First-principles data

film of trigonal PtSe2 (0001) on monoclinic TaSb2 (10-1) | r²SCAN+rVV10 | separation work: 0.33 J m⁻² | smallest cross-interface atomic separation: 3.00 Å | ΔΦ (PtSe2 relative to TaSb2): 0.05 eV
In0.875Ga0.125As0.1875P0.8125/In0.625Ga0.375As0.8125P0.1875 interface on InP(001) | HSE06 + SOC | band offset CBM(In0.625Ga0.375As0.8125P0.1875) − CBM(In0.875Ga0.125As0.1875P0.8125): -0.207 eV | band offset VBM(In0.875Ga0.125As0.1875P0.8125) − VBM(In0.625Ga0.375As0.8125P0.1875): -0.253 eV | theoretical Eg(In0.875Ga0.125As0.1875P0.8125): 1.185 eV | theoretical Eg(In0.625Ga0.375As0.8125P0.1875): 0.725 eV
amorphous AlN/Si (001) gate stack | r²SCAN with dielectric-dependent hybrid r²SCAN band edges (remark: a learned potential made the glass; doubtful; this method failed its lab check) | valence band offset (barrier for holes): 2.19 eV [expt.: the interface of Si with AlN: valence band offset 2.8 eV (in size, film, XPS)]
amorphous Al0.9Er0.1O1.5/GaN gate stack | r²SCAN with hybrid band edges (remark: a learned potential made the glass; this method failed a lab check: barrier for electrons; 4f levels left out) | conduction band offset (Al0.9Er0.1O1.5 relative to GaN): 2.542 eV
film of tetragonal InPS4 (100) on monoclinic La2Si2O7 (001) | r²SCAN+rVV10 | separation work: 1.31 J m⁻² | smallest cross-interface atomic separation: 2.15 Å | interface dipole Δ: 1.47 eV
tetragonal AgInSe2 (103)/tetragonal AgAlSe2 (103) junction | HSE06 (remark: not checked against measurements) | band offset VBM(AgInSe2) − VBM(AgAlSe2): 0.30 eV | band offset CBM(AgInSe2) − CBM(AgAlSe2): -1.13 eV
film of tetragonal ZnSiAs2 (110) on rhombohedral TlErS2 (0001) | r²SCAN+rVV10 | separation work: 0.30 J m⁻² | smallest cross-interface atomic separation: 2.79 Å | interface dipole Δ: 0.71 eV
film of tetragonal ZrAl3 (001) on fluorite CaF2 (111) | r²SCAN+rVV10 (remark: this method failed a lab check: work of separation) | separation work: 0.49 J m⁻²
film of cubic BeSe (100) on chalcopyrite MgGeP2 (001) | r²SCAN+rVV10 | separation work: 1.48 J m⁻² | smallest cross-interface atomic separation: 2.09 Å | interface dipole Δ: 1.09 eV
LuSi contact on 3C-SiC (110) | r2SCAN | specific interface energy γi: 2.13 J m⁻²
P-4m2 Si3Ge(110) [diamond structure (100)] on P4/nmm ThOS(001) | r²SCAN+rVV10 with HSE06 band edges | band offset VBM(Si3Ge) − VBM(ThOS): 1.78 eV | band offset CBM(Si3Ge) − CBM(ThOS): 0.76 eV
I-42d ZnGeAs2(101) on I-42d ZnSnAs2(101), fit 2 | r²SCAN+rVV10 | separation work: 1.60 J m⁻² | min. cross-interface atomic distance: 2.45 Å | interface dipole Δ: 0.06 eV
film of rhombohedral SrSn2As2 (0001) on tetragonal WSi2 (101) | r²SCAN+rVV10 | separation work: 0.88 J m⁻² | smallest cross-interface atomic separation: 2.61 Å | ΔΦ (SrSn2As2 relative to WSi2): -1.48 eV
interfacial C occupying the As site at the Pd(001)/GaAs(001) contact, 1.56×10¹⁴ atoms/cm² | r2SCAN (remark: an idealized interface; this method failed its lab check on Si and Ge) | site energy when replacing arsenic in the interior of GaAs, with the main interface site taken as zero: 0.73 eV | energy with respect to the principal interfacial site when replacing As in the eighth atomic plane of GaAs: 0.62 eV | ΔE vs. main interface site (As site, GaAs atomic layer 4): 0.34 eV | site energy when replacing arsenic in the second atomic layer of GaAs, with the main interface site taken as zero: 0.00 eV
ZrSe3 on In2Se3-tet | r²SCAN+rVV10 | interfacial binding energy (Eb): 13.99 meV/Å^2 | interface spacing: 3.518 Å | interface dipole Δ: -0.004 eV
largely disordered BaRu electrode on amorphous ZrO2, with 2 O/nm² at the interface | r²SCAN with HSE06 band edges (remark: a learned potential made the glass; doubtful) | Schottky barrier to the valence band: 4.299 eV
Ga0.75In0.25Sb/InSb0.4375As0.5625 interface on Ga0.75In0.25Sb(110) | HSE06 + SOC | band offset CBM(InAs0.5625Sb0.4375) − CBM(In0.25Ga0.75Sb): -0.492 eV | band offset VBM(In0.25Ga0.75Sb) − VBM(InAs0.5625Sb0.4375): 0.228 eV | theoretical Eg(In0.25Ga0.75Sb): 0.319 eV | theoretical Eg(InAs0.5625Sb0.4375): 0.055 eV
ZnTe0.3125Se0.6875/Zn0.6875Hg0.3125S interface on GaAs(001) | HSE06 + SOC | band offset CBM(Hg0.3125Zn0.6875S) − CBM(ZnSe0.6875Te0.3125): -0.704 eV | band offset VBM(ZnSe0.6875Te0.3125) − VBM(Hg0.3125Zn0.6875S): 0.841 eV | theoretical Eg(ZnSe0.6875Te0.3125): 1.835 eV | theoretical Eg(Hg0.3125Zn0.6875S): 1.971 eV
P63mc GaN(11-20) on I4/mmm Ba4Sb2O(001) | r²SCAN+rVV10 | separation work: 0.93 J m⁻² | smallest cross-interface atomic separation: 2.74 Å | interface dipole Δ: 0.83 eV
Zn on GaAs(001) | r²SCAN with HSE06 band edges (remark: this method failed a lab check: a barrier's change between two contacts on one III–V crystal; this method failed a lab check: a barrier's change between two nitrides or other such compounds on Si or Ge) | Schottky barrier to the conduction band: 0.67 eV | Schottky barrier to the valence band: 0.55 eV [expt.: Zn on GaAs: Schottky barrier for electrons 0.93 eV (n-type, excimer-laser-deposited Zn at 35 mJ/cm2, ideality factor 1.1, I-V and internal photoemission), Schottky barrier for holes 0.63 eV (p-type, before Zn penetrates native oxide layer)]
Sn (100)/single-layer GaS | r²SCAN+rVV10 | Wad (unrelaxed): 0.294 J m⁻² | interfacial separation d_int: 3.483 Å | work function Φ of the contact: 4.199 eV | sheet-induced vacuum level shift: 0.018 eV
R-3m CuCrO2(1-102) on F-43m CdSe(100) | r²SCAN+rVV10 with HSE06 band edges | band offset VBM(CuCrO2) − VBM(CdSe): 0.14 eV | band offset CBM(CuCrO2) − CBM(CdSe): 2.01 eV
NiP on InGaAs2(001) | r²SCAN with HSE06 band edges (remark: this method failed its lab check) | Schottky barrier to the conduction band: 0.03 eV | Schottky barrier to the valence band: 0.49 eV
film of orthorhombic Hf3AlN (021) on monoclinic TiS3 (001) | r²SCAN+rVV10 (remark: this method failed a lab check: work of separation) | separation work: 2.69 J m⁻²
H as an interstitial at the interface of SiO2 on Si(110), graded model, 1.59×10¹⁴ per cm² | HSE06 (remark: another sort of site lies lower; energies inside the oxide are probably several eV too high; an idealized interface; this method failed its lab check) | energy of an interstitial in bulk Si relative to the main interface site: 0.81 eV | ΔE_site (O-substitutional, at interface, main interface site = 0): -0.51 eV | interstitial site energy at the interface, referenced to the main interface site: 0.00 eV | energy of an interstitial in bulk SiO2 relative to the main interface site: 1.33 eV
TiPdGe on Ge(111) | r2SCAN | specific interface energy γi: 0.87 J m⁻²
film of tetragonal Ti3Ge (110) on rhombohedral CdCN2 (01-12) | r²SCAN+rVV10 | smallest cross-interface atomic separation: 2.01 Å | interface dipole Δ: 0.08 eV
P63/m Nb3Te4(10-10) on P-4m2 Si3Ge(110) [diamond structure (100)] | r²SCAN+rVV10 with HSE06 band edges (remark: this method failed a lab check: a barrier's change between two metals on one substrate) | Schottky barrier to the conduction band: 0.70 eV | Schottky barrier to the valence band: 0.13 eV
tetragonal CaHI (001)/half-Heusler NbFeSb (110) junction | r²SCAN+rVV10 with HSE06 band edges | band offset VBM(CaHI) − VBM(NbFeSb): -2.55 eV | band offset CBM(CaHI) − CBM(NbFeSb): 0.11 eV
Al0.625Ga0.375As0.9375P0.0625/In0.125Al0.875As0.375P0.625 interface on GaAs(110) | HSE06 + SOC | band offset CBM(In0.125Al0.875As0.375P0.625) − CBM(Al0.625Ga0.375As0.9375P0.0625): -0.283 eV | band offset VBM(Al0.625Ga0.375As0.9375P0.0625) − VBM(In0.125Al0.875As0.375P0.625): 0.326 eV | theoretical Eg(Al0.625Ga0.375As0.9375P0.0625): 1.969 eV | theoretical Eg(In0.125Al0.875As0.375P0.625): 2.012 eV
YC2 contact on AlGaSb2 (001) | r2SCAN | specific interface energy γi: -0.28 J m⁻²
Pnma LaRhO3(100) on F-43m AlP(110) | r²SCAN+rVV10 | separation work: 2.50 J m⁻² | smallest cross-interface atomic separation: 1.78 Å | interface dipole Δ: -0.76 eV